Calculated properties

Formula  System  Method  Remark  Arrhenius-form activation energy for release of the gaseous product from the surface at 250 °C [eV]  log10 of the first-order rate constant for desorption of the gaseous product in s⁻¹ at 250 °C
β-Si<sub>3</sub>N<sub>4</sub>(0001) surface terminated with 6.0 OH nm⁻² and 6.0 NH nm⁻²  reaction O-H* + Ru(EtCp)(NC4H4) → O-Ru(EtCp)* + pyrrole (Ru(EtCp)(NC4H4) = (ethylcyclopentadienyl)(pyrrolyl)ruthenium), cell footprint 1.50 nm², gas pressure set to 10 Pa  transition-state theory on rev-vdW-DF2//r2SCAN+rVV10  not checked against measurements; the slab has a lower form  0.91  8.9